Simulation summary

[r2SCAN] P on an Al site at the Σ3 (112)[1-10] symmetric tilt grain boundary of L1_2-ordered Al3Sc, one Al atom replaced by solute per 1.64 nm² of GB, 0.3 Å from the boundary plane (remark: not checked against measurements): energy change on moving the solute from a substitutional site in bulk Al3Sc to the segregation site = -1.03 eV
[RPBE] Cl_Sc substitutional defect at the coincidence interface between Al3Sc(111) and O-terminated SiO2(0001) (α-quartz), interfacial solute density of one atom per 0.87 nm², 3:4 surface cells in coincidence at 30°, SiO2 side strained by 1.7% and 1.7% (remark: not checked against measurements; an idealized interface, with no sites tried inside the SiO2; the partner has distorted; a lower structure may exist; the solute relaxes over 1 Å off that site): solute segregation energy to the energetically preferred site from a substitutional site in bulk Al3Sc (negative if bound) = -3.44 eV
[r2SCAN] substitutional S on Sc sites at the Al3Sc(111)/TaN(0001) interface (WC-type TaN, Ta-terminated), interfacial solute density of one atom per 0.87 nm², 1:4 surface cells in coincidence at 0°, TaN side strained by -1.6% and -1.6% (remark: not checked against measurements; an idealized interface, with no sites tried inside the TaN): solute segregation energy to the energetically preferred site from a substitutional site in bulk Al3Sc (negative if bound) = -1.47 eV
[r2SCAN] S substituting for Sc at the metastable form of the coincidence interface of Al3Sc(111) with N-terminated wurtzite AlN(000-1), substituting for Sc 1.6 Å from the interface plane, one solute atom per 1.16 nm², matched at 4:13 surface cells, rotated by 13.9°, AlN strained by 3.2% and 3.2% (remark: not checked against measurements; an idealized interface, with no sites tried inside the AlN; the clean interface may be only metastable; the solute relaxes over 1 Å off that site): energy change on moving the solute from a substitutional site in bulk Al3Sc to the segregation site = -3.64 eV